Within r2SCAN, AuHf$_{7}$O$_{16}$ (P1, #1) (remark: the magnetic order is undecided) is found to have a maximum atomic magnetic moment μ$_{max}$ of 0.37 Bohr magnetons, a saturation magnetisation μ_0M_s of 0.04 T and an E(lowest non-FM order) − E(FM) of -1 meV per magnetic atom.

Ca$_{24}$Ru$_{5}$MoO$_{36}$ (P-3, #147) was studied in r2SCAN (remark: the magnetic order is undecided), where its maximum atomic magnetic moment μ$_{max}$ equals 1.09 Bohr magnetons and its saturation magnetisation μ_0M_s equals 0.00 T.

Within r2SCAN, YFe$_{2}$Ga (Pmma, #51) is found to have a maximum atomic magnetic moment μ$_{max}$ of 2.52 Bohr magnetons, a saturation magnetisation μ_0M_s of 0.73 T, an absolute value of the spin polarization at E$_{F}$ of 13 % and an E(lowest non-FM order) − E(FM) of 4 meV per magnetic atom.

MnCo$_{5}$Ga$_{6}$ (Immm, #71) was studied in r2SCAN, where its maximum atomic magnetic moment μ$_{max}$ equals 3.36 Bohr magnetons, its saturation magnetisation μ_0M_s equals 0.00 T, its absolute value of the spin polarization at E$_{F}$ equals 0.00 % and its E(lowest non-FM order) − E(FM) equals -17 meV per magnetic atom.